Computed values

(110) CuCl, top Cu atom (originally bonded to 3 Cl) carrying 1 CH3CN, cell area 1.60 nm² by r²SCAN+rVV10 (remark: the whole slab distorted, so it may not be the real surface) → Cu Bader charge 0.74 e, total ligand charge from Bader analysis -0.01 e, outward atomic displacement of Cu 0.73 angstrom, shortest surface bond of the Cu atom 2.32 angstrom, CN of Cu to the surface (remaining bonds, excluding ligands) 3